crystal & case & method & remark & adiabatic ionization energy [eV] & adiabatic electron affinity [eV] \\
\hline
gaseous VCl3I & name: trichloroiodovanadium & ωB97M-V//ωB97X-D3(BJ) & not checked against measurements; unsure, as CCSD(T) disagrees & 9.24 & 4.33 \\